formula & space group & case & method & result \\
\hline
Ti₂ZnO & No. 63 & - & SevenNet-0 (machine-learned potential) & Θ_D (elastic) 438.8 K \\
Pu₂Ir₃Rh₃B₄ & No. 191 & (1+1) SL & PET-OMat-S (machine-learned potential) & bulk elastic modulus 223 GPa \\
MoNi₃Cu₂Pd₂ & No. 6 & (2+2) SL & HSE & average DOS within approximately ±0.4 eV of the Fermi level 0.541 states/eV per atom \\
Hf₂Zr₂C₂SeS & No. 187 & (1+1) SL & PET-OMAD-S (machine-learned potential) & Voigt–Reuss–Hill shear modulus 109.4 GPa; Young's modulus E in the Hill approximation 267.6 GPa; stiffness matrix element C11 276.7 GPa; stiffness matrix element C12 88.03 GPa; stiffness matrix element C13 102.5 GPa; stiffness matrix element C33 311.2 GPa \\
Co₂Ni₂In₂BiSb & No. 6 & (1+1) SL & r²SCAN & ρ 9.488 g/cc; avg. NN distance r_NN 2.567 Å; unit-cell parameter a 5.171 Å; b-axis length 3.920 Å; c-axis lattice parameter 6.870 Å; conventional-cell β 90.05 deg \\
MnFeCoGa & Pmm2 & 2 + 2 superlattice & PET-OMat-S (machine-learned potential) & volume 11.9 Å³/atom \\
VWB₄ & No. 51 & (2+2) SL & PET-MAD-S 1.6 (machine-learned potential) & volume 8.2 Å³/atom \\
MoWN2 & P-6m2 & 3 + 3 superlattice & r²SCAN & average DOS within approximately ±0.4 eV of the Fermi level 0.547 states/eV per atom \\